Computed values

HSE06+BSE predicts that triclinic Nb2GaScO8 in P-1, #2 (biaxial ε_∥ = +4.5%, (010) plane) has a binding energy E_bind of the lowest momentum-direct exciton of 0.449 eV and a BSE refractive index at 589 nm of 2.377.
QSGW+BSE gives rhombohedral ZrAl2CaO6 in R32, #155 a binding energy E_bind of the lowest momentum-direct exciton of 0.690 eV, an excitation energy of the lowest-lying bright excitonic state of 6.068 eV and a BSE refractive index at 589 nm of 1.976.
HSE06+BSE gives tetragonal YSbO4 in I41/amd, #141 a binding energy E_bind of the lowest momentum-direct exciton of 0.892 eV, an excitation energy of the lowest-lying bright excitonic state of 3.745 eV and a BSE refractive index at 589 nm of 1.987.
HSE06+BSE predicts that monoclinic AsNO in Cc, #9 (at the lattice parameters of PNO) has a binding energy E_bind of the lowest momentum-direct exciton of 0.683 eV, an excitation energy of the lowest-lying bright excitonic state of 4.560 eV and a BSE refractive index at 589 nm of 2.111.
HSE06+BSE gives monoclinic MgGeO3 in P21/m, #11 (under uniaxial strain of -3% in the [010] direction) a binding energy E_bind of the lowest momentum-direct exciton of 0.733 eV, an excitation energy of the lowest-lying bright excitonic state of 4.793 eV and a BSE refractive index at 589 nm of 1.795. When unstrained MgGeO3 (phase not stated) is measured, the refractive index is 1.755 (at 589 nm, middle principal value).
G0W0+BSE gives cubic HfSiO4 in F-43m, #216 (under uniaxial strain of +2.4% in the [110] direction) a binding energy E_bind of the lowest momentum-direct exciton of 1.256 eV and a BSE refractive index at 589 nm of 1.584.
HSE06+BSE gives cubic CaNaP in F-43m, #216 a binding energy E_bind of the lowest momentum-direct exciton of 0.352 eV.
HSE06+BSE predicts that cubic Y2Si2O7 in Fd-3m, #227 has a binding energy E_bind of the lowest momentum-direct exciton of 0.810 eV and a BSE refractive index at 589 nm of 1.991. In experiments on Y2Si2O7 (phase not stated), the refractive index is 1.744 (at 589 nm, greatest principal value).
HSE06+BSE gives rhombohedral ZrLa2CaO6 in R3, #146 (at the lattice parameters of CaY2ZrO6) (remark: doubtful) a binding energy E_bind of the lowest momentum-direct exciton of 0.815 eV, an excitation energy of the lowest-lying bright excitonic state of 5.529 eV and a BSE refractive index at 589 nm of 2.117.
HSE06+BSE gives Rb2TlBr3 in Immm (on the lattice of K2TlBr3) a binding energy E_bind of the lowest momentum-direct exciton of 0.893 eV, an excitation energy of the lowest-lying bright excitonic state of 3.600 eV and a BSE refractive index at 589 nm of 2.152.
HSE06+BSE predicts that orthorhombic AgH2PO4 in Fdd2, #43 has a binding energy E_bind of the lowest momentum-direct exciton of 1.950 eV and a BSE refractive index at 589 nm of 1.709.
HSE06+BSE gives monoclinic C10H6Al2F4N4 in C2/m, #12 (at the lattice parameters of C10H6Ga2F4N4) a binding energy E_bind of the lowest momentum-direct exciton of 1.692 eV, an excitation energy of the lowest-lying bright excitonic state of 3.444 eV and a BSE refractive index at 589 nm of 1.727.